First-principles data

Formula  System  Method  Remark  E_B(W 4f7/2) (E_F = 0, calibrated to one experimental line) [eV]  W 4f7/2 core-level shift with respect to the substrate line [eV]  Initial-state part of BE(W 4f7/2) − BE(substrate W 4f7/2) [eV]  ΔBE_final(W 4f7/2) vs. substrate peak [eV]
bare W(110) slab  surface W atom (bonded to 10 W, and to O of the adsorbate; 0.1 Å above the adsorbate-free surface's top heavy atom) beside intact adsorbed AlMe2(OiPr), θ = 0.88 nm⁻²  r2SCAN ΔSCF on r2SCAN+rVV10 geometries  its lab check passed, but had no case like this; at best metastable, as a reacted form is lower  31.50  0.11  0.24  -0.13